Simulation summary

Zr3TaMo2B2CN3 in Amm2, no. 38
functional: r²SCAN
shear modulus: 189 GPa
Young's modulus: 465 GPa

YGaMoO6 in P21, no. 4
functional: r²SCAN
computed least direct gap: 3.05 eV

In2SiO3 in P1
functional: r²SCAN
formation energy: -1.98 eV per atom

Rb2CuS2 in Immm, no. 71
functional: r2SCAN+rVV10
volume: 25.6 Å³ per atom

Y2NbS5 in P1, no. 1
functional: r2SCAN+rVV10
density: 4.53 g/cm³
energy above competing phases: 46 meV/atom
cohesive energy: 5.79 eV/atom
states at Fermi level: 0.05 per eV per atom

Sc3O4 in P21/c
functional: r²SCAN
formation energy: -3.61 eV per atom

Cr3Ni3Pd in P4/mmm, no. 123
functional: r²SCAN
formation energy: 0.00 eV per atom

In2MoO6 in P2/c, no. 13
functional: r²SCAN
formation energy: -1.92 eV per atom

Zr3Cu5 in I4/mmm
functional: r²SCAN
net magnetic moment: 0.15 μB per atom

V8WGe in I41/a, no. 88, (210) surface plane
functional: r²SCAN
work function: 4.73 eV

AcAg3Sc2O6 in P63/mcm, no. 193, (21-30) surface plane
functional: r²SCAN
surface energy: 0.77 J/m²

LaYCo2C2 in P42/mcm
functional: r²SCAN
bulk modulus: 121 GPa

Lu2NiO4 in P21/c, no. 14
functional: r2SCAN+U
net magnetic moment: 0.00 μB per atom

Ni3VO5 in Pbcm, no. 57
functional: r2SCAN+U
formation energy: -1.63 eV per atom

CrSBr in Pmmn
functional: r2SCAN+rVV10
volume: 22.2 Å³ per atom

Ga2TeF4 in P21/m, no. 11
functional: r2SCAN+rVV10
density: 4.09 g/cm³
energy above competing phases: 88 meV/atom
cohesive energy: 3.98 eV/atom